DFT results

Formula; Space group; System; Theory; Result
NbSi2; P6222; Cd migration by the interstitial mechanism; r2SCAN; "local magnetic moment on Cd in the most stable configuration 0 μB; relaxation volume in the lowest-energy state 26.1 Å3; d_min(Cd-Si) in the lowest-energy configuration 2.53 Å; d_min(Cd-Nb) in the lowest-energy configuration 2.72 Å"
tetragonal dititanium nitride; P4₂/mnm; nitrogen-site cadmium; r2SCAN; "Cd magnetic moment 0 μB; relaxation volume ΔV_rel 17.1 Å3; minimum Cd-Ti distance 2.36 Å; minimum Cd-N distance 2.70 Å"